DFT results

formula & space group & method & result & experimental value \\
\hline
Sr-La-Au compound SrLaAu$_{3}$ & Cmcm, No. 63 & r²SCAN & absorption cross section per unit volume of a small sphere in water from 400 to 700 nm 27 μm²/μm³; absorption cross section per unit volume of a small sphere in water from 700 to 1350 nm 6.7 μm²/μm³ & - \\
LaIrSi & P4/nmm & r²SCAN & calculated bandgap 0.17 eV & LaIrSi (LaIrSi (ZrOS) type, P213): band gap = 0 eV (a metal, no gap) \\
Cr$_{3}$N$_{2}$ (chromium nitride) & R$\bar{3}$c, No. 167 & r²SCAN & reflectivity (450 nm) 50 %; reflectivity (550 nm) 54 %; reflectivity (633 nm) 53 %; reflectivity (650 nm) 54 % & - \\
MgCrO$_{4}$·5H$_{2}$O & P$\bar{1}$, No. 2 & HSE06 & calculated bandgap 4.56 eV & - \\
Hf-Ni-Ru-Zn compound HfNiRuZn & Pmmm, No. 47 & r²SCAN & unscreened plasma frequency 3.00 eV; rms electron group velocity at E$_{F}$ 5.25 ×10⁵ m/s; product of resistivity and mean free path 30.4 ×10⁻¹⁶ Ω m²; lowest free-carrier plasma energy 2.71 eV; plasma frequency along the direction where it is highest 3.38 eV; ρ$_{0λ}$ along the best axis 22.7 ×10⁻¹⁶ Ω m² & - \\
PrP (praseodymium phosphide) & Fm$\bar{3}$m, No. 225 & r2SCAN+rVV10 & interband contribution to ε$_{2}$ at 0.5 eV 8.5; interband contribution to ε$_{2}$ at 0.75 eV 13; interband contribution to ε$_{2}$ at 1 eV 12; interband contribution to ε$_{2}$ at 1.25 eV 11; interband contribution to ε$_{2}$ at 1.5 eV 11; interband contribution to ε$_{2}$ at 2 eV 8.6 & - \\
Zr-Co-Ru compound Zr$_{2}$CoRu & Fm$\bar{3}$m, No. 225 & r²SCAN & ħω_p (intraband, unscreened) 4.26 eV; lowest plasmon frequency 13.45 eV; total solar absorptance of an opaque surface 47 %; VLT (10 nm film) 22 %; ⟨ε$_{2}$^inter⟩ (800–2500 nm) 23 & - \\
BNH$_{2}$F$_{2}$ & Cmc2$_{1}$, No. 36 & r2SCAN+rVV10 & electron effective mass 0.62 m_e & - \\
Ni-Cu-Zn compound Ni$_{9}$CuZn$_{2}$ & P4/mmm, No. 123 & r2SCAN + SOC & Cu orbital moment for magnetization along the c axis 0.004 μB; Cu orbital moment for magnetization along the a axis 0.005 μB & - \\
Mn$_{2}$InGaO$_{6}$ (manganese indium gallium oxide) & R3, No. 146 & r2SCAN+U & average atomic basin volume of manganese from Bader analysis 8.2 Å³; average atomic basin volume of indium from Bader analysis 11.8 Å³; average atomic basin volume of gallium from Bader analysis 7.2 Å³; average atomic basin volume of oxygen from Bader analysis 12.0 Å³ & - \\
Li$_{2}$CoSi$_{2}$O$_{6}$ & Fdd2, No. 43 & r2SCAN+U shifted to the HSE06 gap & index of refraction for a-polarized light (589 nm) 1.64; index of refraction along b at a wavelength of 589 nm 1.62; n (E ∥ c, λ = 589 nm) 1.63 & - \\
Ra(OH)Br & Pnma, No. 62 & r²SCAN & closest O–H contact distance 0.96 angstrom; closest Ra–O contact distance 2.69 angstrom; closest H–Br contact distance 3.00 angstrom & - \\
RuPt3 & P4/mmm & r²SCAN & unscreened plasma frequency 6.94 eV; rms electron group velocity at E$_{F}$ 4.87 ×10⁵ m/s; product of resistivity and mean free path 5.54 ×10⁻¹⁶ Ω m²; lowest free-carrier plasma energy 5.89 eV; plasma frequency along the direction where it is highest 7.42 eV; ρ$_{0λ}$ along the best axis 4.81 ×10⁻¹⁶ Ω m² & - \\
K2SrVB5O12 & P21 & r2SCAN shifted to the HSE06 gap & RI (long-wavelength limit) 1.64; clamped-ion dielectric permittivity ε(∞) 2.68; refractive index at 589 nm 1.66; birefringence Δn at long wavelengths 0.067; refractive-index anisotropy at 589 nm 0.072; Abbe number V$_{d}$ 47 & - \\
Sr-Pt-Au compound Sr$_{4}$PtAu$_{3}$ & Pmm2, No. 25 & r²SCAN & ρλ figure of merit along the worst transport axis 34.7 ×10⁻¹⁶ Ω m² & - \\
Ba$_{2}$AsI & R$\bar{3}$m, No. 166 & r2SCAN+rVV10 & average atomic basin volume of barium from Bader analysis 30.6 Å³; average atomic basin volume of arsenic from Bader analysis 48.1 Å³; average atomic basin volume of iodine from Bader analysis 55.7 Å³ & - \\
Ti3WAl & C2/m & r²SCAN & Ti 3d contribution to N(E$_{F}$) in states per eV per Ti atom 0.99; W 5d contribution to N(E$_{F}$) in states per eV per W atom 0.51; Al 3p contribution to N(E$_{F}$) in states per eV per Al atom 0.28 & - \\
CoP$_{2}$O$_{6}$ & C2/c, No. 15 & r2SCAN+U & rigidity modulus 38.4 GPa; elastic modulus (E) 97.3 GPa; Poisson's ratio σ 0.27; D$_{calc}$ 3.36 g/cm3; bulk modulus of elasticity 67.8 GPa; elastic anisotropy (universal index) 0.69 & - \\
Na2Cd2Se2S & C2/m & r2SCAN+rVV10 & volume 26.1 A^3/atom & - \\
La-Pd-Pt-Ga compound LaPdPt$_{2}$Ga$_{2}$ & Cmmm, No. 65 & r²SCAN & real permittivity ε′ at 633 nm -2.7; imaginary permittivity ε″ at 633 nm 13 & - \\
BaSrCdBiSb & Cmc21 & r2SCAN+rVV10 & volume 36.7 A^3/atom & - \\
La6GeSi2 & Immm & r²SCAN & DOS(E$_{F}$) 0.90 per eV per atom & - \\
CaLaFeVO$_{6}$ & Pc, No. 7 & r2SCAN+U shifted to the HSE06 gap & index of refraction along b at a wavelength of 589 nm 2.36; n (λ = 589 nm, E at 48° to a) 2.36; principal refractive index at 589 nm (axis inclined 12° to c) 2.41 & - \\
Sc-Fe-Al compound Sc$_{12}$FeAl$_{3}$ & Cmmm, No. 65 & r²SCAN & formation energy per atom -0.16 eV/atom & - \\
SrHAsO$_{4}$·H$_{2}$O & Pbca, No. 61 & HSE06 & calculated smallest valence-to-conduction band separation at the same k-point 6.17 eV; calculated band gap with SOC 6.16 eV & - \\
Cs$_{2}$Rb$_{2}$Sb$_{2}$O$_{5}$ & Cm, No. 8 & r2SCAN+rVV10 shifted to the HSE06 gap & photon energy at which the direct absorption coefficient reaches 1 μm⁻¹ 3.94 eV; calculated absorption onset energy minus bandgap 0.03 eV; photon energy at which the direct absorption coefficient reaches 10 μm⁻¹ 4.06 eV; absorption coefficient at 589 nm from direct transitions 0.00 per μm; photovoltaic efficiency limit of a 0.5 μm film from direct optical transitions 0.1 % & - \\
BaSb2As & C2/m & r2SCAN+rVV10 & ⟨q$_{Bader}$⟩(Ba) 1.30 e; ⟨q$_{Bader}$⟩(Sb) -0.47 e; ⟨q$_{Bader}$⟩(As) -0.37 e & - \\
Mg3PuN4 & P2/c & r²SCAN & net magnetic moment μ 0.00 Bohr magnetons per atom & - \\
LaY2In6 & P6/mmm & r²SCAN & ρλ figure of merit along the worst transport axis 24.7 ×10⁻¹⁶ Ω m² & - \\
Au3Ge2 & P-1 & r²SCAN & formation energy per atom 0.12 eV/atom & - \\
CsMnHP3O10 & C2 & r2SCAN+U & unsigned quadrupole coupling constant (QCC) of Mn 44.3 MHz; highest Mn NQR frequency 13.3 MHz; electric field gradient V$_{zz}$ at H 0.53 ×10²¹ V/m²; electric field gradient asymmetry η at the hydrogen nucleus 0.15; unsigned quadrupole coupling constant (QCC) of H 0.037 MHz; highest H NQR frequency 0.029 MHz & - \\
LiAg3F4 & Pmn21 & r²SCAN & volume 14.9 A^3/atom & - \\